Computed values

Task: estimate the DFT-PBEsol result for Au replacing Pb (Au(Pb)) (site 3 of 3) in SnHf2Pb3O9 (P3m1, no. 156) (1 in every 9 substituted).
Answer: calculated widest gap in the density of states around E_F 2.108 eV and calculated energy gap between occupied and unoccupied states 0.498 eV

Task: estimate the HISS result for N substituting for O (site 4 of 6) in In2CrMnO6 (P1) (1 in 18).
Answer: calculated widest gap in the density of states around E_F 3.026 eV, calculated energy gap between occupied and unoccupied states 3.026 eV, total spin moment m_s of the cell 20 Bohr magnetons and maximum spin magnetic moment on a single atom 3.515 Bohr magnetons

Task: estimate the DFT-r2SCAN result for a neutral vacancy on the Cd sublattice (V(Cd)) (site 2 of 6) in ZnCd3S4 (Pm, no. 6) (32-atom host supercell) (remark: doubtful: the moment doesn't fit the electron count, so bands are partly filled on this k-mesh).
Answer: calculated widest gap in the density of states around E_F 1.572 eV and calculated energy gap between occupied and unoccupied states 0.000 eV

Q: What does RS-DDH give for W substituting for Ni in BaNiO3 (P63mc) (1 in 6)?
A: The calculated widest gap in the density of states around E_F is 2.596 eV, the calculated energy gap between occupied and unoccupied states is 2.596 eV, the total spin moment m_s of the cell is 2 Bohr magnetons and the maximum spin magnetic moment on a single atom is 1.599 Bohr magnetons.

Q: What does B3LYP give for a neutral vacancy on the Nb sublattice (V(Nb)) in NbBiO4 (I4_1/a, no. 88) (24-atom host supercell) (remark: doubtful: a hybrid seldom loses a moment, so this one has probably kept a false state from its start)?
A: The calculated widest gap in the density of states around E_F is 1.363 eV, the calculated energy gap between occupied and unoccupied states is 0.000 eV, the total spin moment m_s of the cell is 0.000 Bohr magnetons and the maximum spin magnetic moment on a single atom is 0.000 Bohr magnetons.
When undoped NbBiO4 (phase not stated) is measured, the band gap is 2.6 eV.

Task: estimate the DFT-PBEsol result for Ge replacing Bi (Ge(Bi)) (site 2 of 2) in BiY3O7 (P-1, no. 2) (1 in every 4 substituted).
Answer: calculated widest gap in the density of states around E_F 1.694 eV and calculated energy gap between occupied and unoccupied states 0.000 eV

Task: estimate the evGW0@r2SCAN result for Al2Ga5N7 (Imm2, no. 44).
Answer: calculated widest gap in the density of states around E_F 3.817 eV and calculated energy gap between occupied and unoccupied states 3.817 eV

Q: What does DFT (LDA) give for Zr replacing Sc (Zr(Sc)) in NbSc2LiN4 (Fmm2, no. 42) (1 in every 8 substituted)?
A: The calculated widest gap in the density of states around E_F is 0.487 eV and the calculated energy gap between occupied and unoccupied states is 0.000 eV.